First-principles data

| compound | space group | theory | remark | formation energy per atom [eV/atom] |
|---|---|---|---|---|
| Ag5In | P-62m | optB88-vdW | doubtful: it includes the strain energy of another functional's geometry | -0.02 |
| IrNbTaHf | F-43m | SevenNet-l3i5 (machine-learned potential) | - | -0.43 |